{"formula": "GeSi3", "sg": "R-3", "xc": "TPSS", "density of states N(E) averaged over approximately E_F ± 0.4 eV [states/eV per atom]": 0.116}
{"formula": "Ni6TlAlN2", "sg": "P4/mmm", "case": "neutral interstitial B atom (B_i), 40-atom simulation cell", "xc": "PBEsol", "density of states N(E) averaged over approximately E_F ± 0.4 eV [states/eV per atom]": 0.482}
{"formula": "SnSi3Ge4", "sg": "R3m", "case": "neutral missing Ge atom (VGe) (site 4 of 4), 32-atom simulation cell", "xc": "GFN1-xTB (tight binding)", "density of states N(E) averaged over approximately E_F ± 0.4 eV [states/eV per atom]": 0.248}
{"formula": "Pt2Al3", "sg": "P-3m1", "xc": "PW91", "density of states N(E) averaged over approximately E_F ± 0.4 eV [states/eV per atom]": 0.191}
{"formula": "RuRh2Co3", "sg": "P3m1", "xc": "PBE", "density of states N(E) averaged over approximately E_F ± 0.4 eV [states/eV per atom]": 1.205, "spin polarisation near the Fermi level [%]": -16.51, "highest spin magnetic moment among all atomic sites [μ_B]": 1.777}
{"formula": "ZrSc3B2C4", "sg": "Amm2", "xc": "PBEsol", "density of states N(E) averaged over approximately E_F ± 0.4 eV [states/eV per atom]": 0.300, "enthalpy of mixing ΔH_mix from the I4/mmm end members Sc2BC2 and Zr2BC2 [meV per atom]": -13.98}
{"formula": "ZrTiVN3", "sg": "P3m1", "case": "neutral missing N atom (Va_N) (next to 3 Ti and 3 V), 24-atom simulation cell", "xc": "LDA", "density of states N(E) averaged over approximately E_F ± 0.4 eV [states/eV per atom]": 0.505, "total magnetization of the cell [μ_B]": 0.024, "highest spin magnetic moment among all atomic sites [μ_B]": 0.087}
{"formula": "W2Ti2C3Si", "sg": "P-3m1", "case": "Nb-on-W substitution (NbW) (3-fold site), dopant: Nb, 8.33%", "xc": "rev-vdW-DF2", "density of states N(E) averaged over approximately E_F ± 0.4 eV [states/eV per atom]": 0.413}